DFT results

HSE06 run on diamond cubic Si, Fe interstitial (Fe(i)), charge 0, spin 1, about Td symmetry, nucleus: Si with 4 Si at 2.34 to 2.38 Å and 1 Fe at 2.40 Å, 2.4 Å from the atom with the most spin, mean of 4 alike (remark: the isotropic part lacks core polarization) finished: A_iso(²⁹Si) = 2.34 MHz, ²⁹Si dipolar hyperfine coupling T (A∥ = a_iso + 2T) = 2.11 MHz